Computed values

When the reaction cyclo[CCHCHCHCH]* + O* → cyclo[CCCHCHCH]* + OH* on Ir(100) is calculated with RPBE//rev-vdW-DF2, the activation barrier with respect to the separately adsorbed reactants is 1.12 eV. We ran HISS + one-dimensional multiphonon theory with HSE06 coupling on a Ba-for-Zr substitution (BaZr) in monoclinic ZrO2 (μ_tot(q = -1) = 1 μB, μ_tot(q = -2) = 0 μB) (remark: one charge is never the lowest (negative U); the host also self-traps holes; from an extrapolated curve; near or past the s-wave limit, so it only shows fast capture; depends on where the coupling is taken; such values missed their lab check badly, and real capture can be far faster) and found that its direct multiphonon-emission cross section for valence-band hole capture at room temperature, q = -2 is 2.4e-14 cm². We ran PBEsol ΔSCF on r2SCAN+rVV10 geometries on a surface Hf atom (bonded to 3 O and 3 F, and to As of the adsorbate; 2.7 Å below the adsorbate-free surface's top heavy atom) beside intact adsorbed AsH3 on F-terminated amorphous HfO2 (6.7 F nm⁻²) (coverage 0.84 × 10¹⁴ cm⁻²) (remark: its lab check passed, but had no case like this; one small patch, and a learned potential made the glass; the surface is metastable, as it has a lower form; a bond of the surface opens; less sure for a transition metal in a compound) and found that its Hf 4f7/2 BE shift from the substrate signal is 0.58 eV. When the band of the wag of CH2 bonded to C and S (mixed with the rock of CH3 bonded to C; one mode per cell) at the reacting site after the step EtSH → SEt* + H* (EtSH dissociates at a bond to H) on bare W(110) (1.1 nm² cell) is calculated with r2SCAN+rVV10 (remark: such values missed their lab check in r2SCAN+rVV10; the product may have lower forms), the harm. freq. is 1237 cm⁻¹ and the harmonic band position after H → D exchange is 983 cm⁻¹. When Fe_1 on clean ZrN(100) is calculated with transition-state theory on rev-vdW-DF2 with r2SCAN+rVV10's prefactor (remark: the same calculation in r2SCAN+rVV10 missed its lab check on barriers; the program warned about an electronic state), the per-path rate constant for hopping in the lowest-barrier direction at 25 °C is 0.014 s⁻¹, the per-path rate constant for hopping in the lowest-barrier direction at 100 °C is 12 s⁻¹, the per-path rate constant for hopping in the lowest-barrier direction at 250 °C is 29000 s⁻¹ and the per-path rate constant for hopping in the lowest-barrier direction at 400 °C is 2.2e+06 s⁻¹. We ran RPBE on rescaled r2SCAN geometries on a free-standing 0.47 nm thick (110) film of TaC (Fm-3m) (3 atomic layers, 300 K, current along [001]) (remark: not checked against measurements) and found that its G_ball/W is 3.68 G₀/nm, its ballistic conductance per unit cross-sectional area is 0.598 ×10¹⁵ S/m², its ballistic conductance per unit area relative to bulk is 0.644, its fraction of bulk conductivity at the same constant scattering time is 0.279 and its percentage of ballistic conductance carried by majority-spin electrons is 48 %. We ran r2SCAN on an O atom (bonded to 1 In and 3 Zn; 3.98 Å from the defect) at interstitial H (charge +1; as a hydroxyl; nearest metals Zn at 2.5 Å, Zn at 2.5 Å, In at 2.7 Å, In at 3.0 Å and In at 3.0 Å) in amorphous InZnO_x (In/Zn = 1/1) (remark: not checked against measurements; a learned potential made the glass; without the cell's charged background, about 0.2 eV higher per unit of positive charge; with the core hole its sign may differ) and found that its initial-state oxygen 1s core-electron binding energy minus its mean value in the film without defects is -0.26 eV and its ΔE_B(O 1s, initial state) with respect to the same site in the defect-free cell is 0.10 eV. When Sr+Ti co-substituted rocksalt AlN (cation-site fractions: 12.5% Sr, 12.5% Ti) (σ = 0, single SQS configuration, Al36Sr6Ti6N48) is calculated with PBEsol (remark: the same calculation in HSE06 missed its lab check), the calculated E_gap (counting any defect levels) is 1.0 eV. When the reaction Mg-O-H* + TiCl4 → Mg-O-TiCl3* + HCl (next cycle's ligand exchange; following O-H* + MgCp2 → O-Mg(C5H5)* + CpH and then O-Mg(C5H5)* + H2O → O-Mg(OH)* + CpH; the grafted Mg is bonded to two O and one OH of the surface) on SiO2(101) (α-cristobalite, 4.9 single silanols/nm²) (computational cell spanning 1.63 nm^2) is calculated with rev-vdW-DF2//r2SCAN+rVV10 (remark: not checked against measurements; includes a rearrangement of the surface; other bonds change too; the reference surface relaxed to a lower form; the starting fragment isn't quite the equation's), the ΔE_ads of the pre-reaction complex (negative when bound) is -1.11 eV. We ran PBEsol on r2SCAN+rVV10 geometries on a shorted capacitor of polar (Pca21) Hf0.5Zr0.5O2 (001) between Mo(110) electrodes (8 cation planes thick, ordered alloy, bcc Mo strained to fit the film, abrupt single-domain model, polarization counted from cubic fluorite, with W in place of all the outermost cations and 1 O added for each outermost cation at its top interface, polarized toward the top interface) (remark: not checked against measurements) and found that its ΔΦ_Bn (top interface, vs. stoichiometric interface) is 0.05 eV. When a vacuum-separated ZrO2 (101) slab containing 6 cation planes and constructed from the tetragonal structure (space group P42/nmc) (orientation given for a 3.6 × 3.6 × 5.2 Å bulk cell, uncapped, gallium doping in the outermost cation plane, 2 Ga in place of Zr with 1 oxygen vacancy per 45 Å² cell) is calculated with r2SCAN+rVV10 (remark: this method missed its lab check; the doped film is only metastable with the dopants in the middle), the E(Ga at site) − E(Ga at mid-film), negative if favorable is -0.625 eV per Ga. We ran RPBE ΔSCF on r2SCAN+rVV10 geometries on a C atom (bonded to 3 F and C; one of 2 alike) of intact adsorbed hexafluoroacetylacetone (enol) on bare Al(111) surface (coverage 0.91 × 10¹⁴ cm⁻²) (remark: its lab check passed, but had no case like this) and found that its C 1s binding energy (referenced to the Fermi level, calibrated to one measured line) is 291.77 eV.